Task: estimate the r²SCAN result for LaCu6Al5 in Fddd, No. 70.
Answer: interband ε2 (3 eV) 15 and interband ε2 (5 eV) 8.0